[r2SCAN on HSE06 geometries] zinc-blende gallium phosphide (space group F-43m), Cr_Ga, charge 0, spin 3/2, about C3v symmetry, nucleus: Ga with 4 P at 2.35 to 2.36 Å, 3.96 Å from the atom with the most spin, mean of 3 alike: net unpaired spin inside the atomic Voronoi polyhedron = 0.024 electrons
[HSE06 hybrid DFT] 3C-SiC (space group F-43m), Zn on Si's site, 3C polytype, charge -1, spin 1/2, about C3v symmetry, nucleus: C with 3 Si at 1.82 to 1.84 Å and 1 Zn at 2.01 Å, 3.36 Å from the atom with the most spin, mean of 3 alike: carbon-13 contact hyperfine coupling = 5.23 MHz, dipolar ¹³C hyperfine coupling constant T (A∥ = a_iso + 2T) = 5.03 MHz, net unpaired spin inside the atomic Voronoi polyhedron = 0.046 electrons, PAW-sphere s spin population of the atom = 0.002 electrons, net p-electron spin within the atom's projector augmented-wave sphere = 0.026 electrons
[rev-vdW-DF2] reaction Ru(Me-amd)2(CO)2* → Ru(Me-amd)(CO)2* + Me-amd* on Ru(0001) precovered with 1.9 Me-amd per nm², 1.59 nm² cell, Me-amd: N,N'-dimethylacetamidinate: TS Ru···N distance (bond cleavage) = 2.79 Å, magnitude of the imaginary vibrational wavenumber at the saddle point, slab kept rigid = 93 cm-1, net adsorbate charge at the transition state from Bader analysis = -1.34 e, E_ZPE(TS) − E_ZPE(IS) = -0.08 eV
[r2SCAN meta-GGA] amorphous InGaO_x (In/Ga = 1/5), O atom (bonded to 3 Ga; 3.82 Å from the defect) at interstitial H (charge -1; as H on metal; nearest metals Ga at 1.9 Å, In at 1.9 Å, Ga at 3.0 Å, Ga at 3.2 Å and Ga at 3.5 Å) (remark: not checked against measurements; a learned potential made the glass; usually not the lowest form at this charge; without the cell's charged background, about 0.2 eV higher per unit of positive charge; with the core hole its sign may differ): O 1s binding energy shift in the initial-state approximation, relative to the O mean in the pristine film = 0.16 eV, ΔEB(O 1s, initial state) with respect to the same site in the defect-free cell = 0.00 eV
[r2SCAN meta-GGA] amorphous GaZnO_x (Ga/Zn = 1/2), O atom (neighbours Ga at 1.89 Å (which has 4 O), Zn at 2.00 Å (4 O), Zn at 2.04 Å (3 O), Zn at 2.11 Å (5 O); 2.8 Å from the defect) at an O vacancy (charge +2; the missing O was bonded to 1 Ga and 3 Zn; nearest metals Zn at 2.1 Å, Zn at 2.3 Å, Zn at 2.5 Å, Ga at 3.1 Å and Zn at 3.3 Å) (remark: such values missed their lab check; a learned potential made the glass; includes a lasting rearrangement of the glass): ¹⁷O NMR quadrupolar coupling parameter C_Q = -4.29 MHz, η (EFG) = 0.46
[PBEsol ΔSCF on r2SCAN+rVV10 geometries] bare Cu(111), C atom (in C2H6N; bonded to 3 H and N; one of 4 alike) of the adsorbed product of the step Ti(NMe2)3* → Ti(NMe2)2* + NMe2* (earlier: Ti(NMe2)4 dissociates at its bond to NMe2), coverage 1.14 per nm² (remark: its lab check passed, but had no case like this; the product may have lower forms): binding energy of the C 1s photoemission line (zero at the Fermi level, calibrated using one measured line) = 285.13 eV
[RPBE//rev-vdW-DF2] Langmuir–Hinshelwood reaction of Mo(acac)* with H* to Mo* + Hacac* on the Mo(111) facet, Hacac: acetylacetone (enol), acac: acetylacetonate (remark: the saddle is only one stage's, and another may be higher; DFT didn't follow the whole path): ETS − EIS, with the reactants adsorbed separately as the initial state = 2.06 eV
[DFT (PBEsol)] a-InGaZnO4 (6.9 OH/nm²), band of the antisymmetric C-H stretch of CH3 bonded to Al (4 modes per cell) at the reacting site after the step O-H* + AlMe3 → O-AlMe2* + CH4, 1.2 nm² surface cell (remark: one small patch, and a learned potential made the glass; the product may have lower forms): avg. bond length (stretching bonds) = 1.107 Å